According to r2SCAN+D3(BJ)+SOC, a sheet of CdClI (P2_1/m, monoclinic) (3 ML) has a cleavage energy Ecl of 0.17 J/m^2.